BiSb$_3$STe$_5$ (Pm, No. 6), under uniaxial strain of +2.4% in the [001] direction by rVV10 → energy relative to the unstrained cell 1.607 meV/atom, uniaxial stress, positive in tension 0.627 GPa